Formula	Space group	Case	Method	Remark	Result
amorphous 1:2:1 indium-gallium-zinc oxide	-	O atom (bonded to 2 Ga and 1 Zn; 3.97 Å from the defect) at interstitial H (charge -1; as a hydroxyl; nearest metals Ga at 2.4 Å, Ga at 2.5 Å, In at 3.1 Å, Ga at 3.3 Å and Ga at 3.3 Å)	LAK on r²SCAN geometries	such values missed their lab check; a learned potential made the glass; metals trap two of the electrons, and in HSE06 such forms are almost never as stable as charge +1; includes a lasting rearrangement of the glass	¹⁷O quadrupolar coupling constant C_Q 4.83 MHz
Si	Fd-3m, No. 227	interstitial zirconium atom at the Frank partial dislocation bounding an extrinsic stacking fault, Burgers vector 1/3⟨111⟩, line along ⟨110⟩, fault plane (111), core structure: 5/7 ring, with every atom fourfold, one defect per 15.4 Å of line	DFT-r2SCAN	not checked against measurements	ε(+1/0) − E_VBM,bulk at the core 0.25 eV; bulk defect level (+1/0) above Ev 0.64 eV; bulk defect level (0/-1) above Ev 0.70 eV
baddeleyite (ZrO2)	-	As substituting for O (As_O), O site, CN = 3 (Zr), d_avg = 2.09 Å, M = 0 μB (q = +7), 1 μB (q = +6)	DD-r²SCAN	it has rearranged away from the named sites; one charge is never the lowest (negative U); an unsure charge correction	(6+/7+) defect level above the top of the valence band 2.75 eV; (6+/7+) defect level below the bottom of the conduction band 3.26 eV
Al4Sb3As	P-43m	I on Sb's site, an ordered alloy	r²SCAN+rVV10	-	QTAIM charge of the I atom with the defect in the +2 charge state -0.82 e; QTAIM charge of the I atom with the defect in the +1 charge state -0.81 e; QTAIM charge of the I atom with the defect in the 0 charge state -0.81 e
aqueous cleavage of the Si-H bond of SiH-H at an edge of a ten-atom, H-capped silicon cage mimicking a (100) face, by HF2⁻	-	associative pathway, 3 additional explicit waters, etchant concentration 1 mol/L	ωB97M-V/SMD//B3LYP-D4	this method missed its lab check	Eel(TS1) − Eel(separated reactants) for Si–F bond formation with 2 H transfers 11.7 kJ mol⁻¹; electronic energy of INT (adduct) relative to infinitely separated reactants -6.4 kJ mol⁻¹
zinc blende GeSi	F-43m, No. 216	interstitial B atom (B_i), ordered cell, defect charge +1	r²SCAN + T-matrix	not checked against measurements; the real, disordered material conducts heat much less well	lowest resonance frequency of phonon scattering from scattering phase shifts, sharp and broad resonances alike 3.6 THz
wurtzite AlN	P63mc	Sc on Al's site next to a vacancy of Al, net spin 2 μB at charge -1 and 1 μB at charge -2	DFT-HSE06	such energies were too low in their lab check	Eem for electron capture at q = -1 (vertical, if radiative) 2.48 eV; Franck-Condon photoionization energy for electron release from charge -2 3.91 eV; vertical optical emission energy, defect to valence band, charge -2 before capture 1.68 eV; vertical absorption energy for exciting a valence band electron to the defect at charge -1 3.11 eV
amorphous indium gallium oxide with an atomic In:Ga ratio of 1:5	-	Ga atom (neighbours O at 1.80, 1.80, 1.82 and 1.90 Å; nearest metal Ga at 2.82 Å; 3.75 Å from the defect) at an O vacancy (charge +2; the missing O was bonded to 4 Ga; nearest metals Ga at 2.2 Å, Ga at 2.3 Å, Ga at 3.1 Å, Ga at 3.1 Å and Ga at 3.1 Å)	DFT-r2SCAN	not checked against measurements; a learned potential made the glass; includes a lasting rearrangement of the glass; without the cell's charged background, about 0.2 eV higher per unit of positive charge; with the core hole its sign may differ	Ga 1s binding energy shift without final-state effects, relative to the Ga average in the defect-free film -0.63 eV; Ga 1s binding energy shift in the initial-state approximation, relative to the same atom without the defect -0.51 eV
clean rutile TiO2(110)	-	surface Ti atom (bonded to 5 O, and to O of the adsorbate; 1.3 Å below the adsorbate-free surface's top heavy atom; one of 2 alike) beside reacted hexafluoroacetylacetone (enol) (split into C5HF6O2 (on Ti) and H (on O)), adsorbate coverage of 0.87 per nm²	r²SCAN ΔSCF on r²SCAN+rVV10 geometries	its lab check passed, but had no case like this; its calibration, in a metal, may not carry over; other products may be lower; less sure, as electrons probably drifted into a level that the hole pulls down; less sure for a transition metal in a compound	Ti 2p3/2 core-level binding energy (CLBE, from the surface's pre-adsorption vacuum level, aligned to one measured peak) 463.93 eV
surface reaction Si2H6* → SiH3SiH2* + H* on the (110) face of CsCl-type RuSi with mixed Ru–Si termination and 3.1 preadsorbed PF3 per nm²	-	slab cell with a surface area of 0.97 nm²	harmonic transition-state theory on RPBE//rev-vdW-DF2	an adsorbate has partly split	log₁₀(k_−1/s⁻¹), reverse step, per site with θ = 1 for each reacting adsorbate, T = 300 °C 5.1
Cu	Fm-3m, No. 225	Bi solute atom at the (111) surface, with respect to substitutional Bi on a mid-terrace top-layer Cu site, unreconstructed stepped (332) surface with 11.7 Å wide terraces separated by close-packed, {111}-microfaceted B steps, one Bi every 7.6 Å along the step direction	RPBE on rescaled PBEsol geometries	not checked against measurements; sensitive to the k-mesh	E_site (solute replacing Cu at the step edge) -0.41 eV; site energy E_site of an impurity substituting for an outermost-layer Cu atom at the bottom of the step 1.29 eV; E_site (solute adatom attached to the step, μ_Cu = E_bulk per atom) -0.23 eV; site energy as a terrace adatom (extra Cu atom referenced to the bulk) 0.27 eV
vapor-phase conversion of Ti(CH3)Cl3 to Ti(N(CH3)2)(CH3)Cl2 by ligand exchange with SiH3N(CH3)2 (byproduct SiH3Cl)	-	-	PBE0-D3(BJ)//ωB97X-D3(BJ)	not checked against measurements	Δ‡H at 298 K (singlet PES, referenced to separated reactants) 27.0 kJ mol⁻¹
amorphous indium gallium oxide with an atomic In:Ga ratio of 1:1	-	O atom (neighbours Ga at 1.87 Å (which has 5 O), In at 2.09 Å (5 O), In at 2.12 Å (5 O); 2.28 Å from the defect) at an O vacancy (charge +2; the missing O was bonded to 2 In and 2 Ga; nearest metals Ga at 2.0 Å, Ga at 2.1 Å, In at 2.4 Å, In at 2.5 Å and Ga at 3.2 Å), broadened by 1 eV, energy scale aligned to the experimental peak of ZnO	LAK with a full core hole on r²SCAN geometries	such values missed their lab check; a learned potential made the glass	O K-edge absorption onset at a cross section of 0.25 Mb 531.74 eV; E_centroid (O K-edge XAS, 528–548 eV) 538.24 eV; oxygen K-edge absorption peak energy (1st of 2 peaks) 533.7 eV; hν at the 2nd of 2 O K-edge absorption maxima 539.8 eV
Sn-doped polar orthorhombic Hf0.5Zr0.5O2 (Pca2₁) with Sn on 6.25% of cation sites	-	(111) layer strained biaxially by +2%, random alloy modelled by a single Hf15Zr15Sn2O64 SQS, no domain walls, long axis as 1 and polarization direction as 3, fluorite taken as the nonpolar reference	r²SCAN+rVV10	not checked against measurements	piezoelectric coefficient e33 -2.02 C/m²; piezoelectric coefficient e31 -3.41 C/m²; piezoelectric coefficient e32 -2.20 C/m²; piezoelectric coefficient e15 -0.53 C/m²; piezoelectric coefficient e24 0.56 C/m²
amorphous In-Ga oxide (In:Ga = 3:1)	-	In atom (bonded to 6 O at 2.09 to 2.43 Å), defect-free, quenched sample 7	LAK on r²SCAN geometries	such values missed their lab check, which had only other elements; a learned potential made the glass	¹¹⁵In C_Q -229 MHz
the reaction SiH3CH3* → SiH2CH3* + H* on Si-terminated Mo3Si(110) precovered with 17.7 Si per nm²	-	1.35 nm² cell	optB88-vdW//rev-vdW-DF2	the same calculation in rev-vdW-DF2 missed its lab check on clean surfaces' barriers; the surface itself rearranges; the layer rearranges into a lower form than its reference; the search may have missed a lower arrangement of the layer	activation energy of the reverse reaction from the separately adsorbed products 1.32 eV